{"compound": "cubic scandium oxide", "space_group": "Ia3̄", "system": "missing scandium atom next to nitrogen on the oxygen site (v_Sc–N_O), charge +2, on the Sc site with 6 O at 2.08 to 2.16 Å, atom: Sc with 5 O at 2.01 to 2.11 Å, 2.3 Å from the defect", "method": "r2SCAN ΔSCF", "remark": "such values missed their lab check, which had only other elements", "Sc 2p XPS chemical shift vs. the equivalent site in the defect-free crystal [eV]": 0.48, "Sc 2p binding energy minus its site-averaged value in the defect-free lattice [eV]": 0.45, "Sc 2p BE shift due to initial-state effects, relative to the same lattice site in the pristine bulk [eV]": 0.51, "final-state contribution to the Sc 2p core-level shift relative to the same site in the perfect crystal [eV]": -0.03}